Computed values

crystal & symmetry & method & magnetization M [μB/atom] \\
\hline
Al3 Ti1 V12 & #47 & r2SCAN & 0.00 \\
Ag1 Gd1 O2 & #194 & r2SCAN & 0.00 \\
Sc6SbO12 & R-3 & r2SCAN & 0.05 \\
Cl8 Li2 Np1 Pb1 & #2 & r²SCAN+rVV10 & 0.25 \\
V2O3 & P1 & r²SCAN+U & 0.00 \\
Ca2ZnRhO6 & P21/c & r2SCAN & 0.00 \\
Cr3RuRh2 & P4/mmm & r2SCAN & 0.00 \\
Sc2CoAs2 & P63/mmc & r2SCAN & 0.00 \\